First-principles data

| Crystal | Space group | Case | Functional | Remark | Surface energy [J/m2] |
|---|---|---|---|---|---|
| ZnO | - | (10-10)-oriented surface, d_slab = 5.7 Å | GGA-PBE | - | 0.76 |
| orthorhombic Ir2Co3 | Immm | (001)-oriented surface, d_slab = 19.4 Å | r²SCAN | doubtful: it includes the strain energy of another functional's geometry | 2.71 |